Calculated properties

## Mg2CdZn2O5 (space group I-4m2), Sb substituting for Cd, 1 in 5
r2SCAN-L results
remark: doubtful: it includes the strain energy of another functional's geometry
substitution energy E_sub: 1.87 eV

## Hf3 S7 Te1 Zr1 (space group P3m1, no. 156), Ta atom occupying a Zr lattice site, 1 of 4 replaced
r2SCAN+D3(BJ)-ATM results
remark: doubtful: it includes the strain energy of another functional's geometry
substitution energy E_sub: 1.86 eV